Simulation summary

formula & symmetry & case & experimental value & functional & theoretical band-gap energy [eV] \\
\hline
ordered Ga0.5Al0.5Sb & R3m & at 0.5 GPa & - & HSE06@PBE & 0.7 \\
GaB2As3 & Imm2 & (001) in-plane biaxial strain of -0.5% & - & revPBE & 0.7 \\
InAlO3 & R-3c & - & - & GW (G0W0@PBEsol) & 3.7 \\
ordered Sc0.5Ga0.5N & P3m1 & with the lattice vectors of InGaN2 & - & PBEsol+SOC & 2.1 \\
ordered SrI0.25Cl1.75 & Pm & with the lattice vectors of Ba4ICl7 & - & HSE06@PBE & 5.7 \\
InGa5N6 & Cm & - & - & LDA & 1.4 \\
FeCo2NiB4 & Amm2 & -1.2% strain applied along the [001] axis & - & PBEsol & 0.0 \\
1T-hafnium diselenide & P-3m1 & (0001) in-plane biaxial strain of -3% & unstrained HfSe2 (P-3m1): band gap 1.13 eV & LAK & 0.3 \\
HfVNb2N4 & P2/m & with the lattice vectors of HfTaNb2N4 & - & PBE & 0.0 \\
rock-salt CaS & Fm-3m & at 3 GPa & CaS (Fm-3m) at ambient pressure: band gap 4.41 eV & GW (G0W0@LDA) & 4.1 \\
LaYPt4Si4 & Cmmm & +0.5% uniaxial strain along [100] & - & r2SCAN & 0.0 \\
Ga5AlPAs5 & P3m1 & +1.5% uniaxial strain along [1-100] & - & HSE06@PBE & 1.1 \\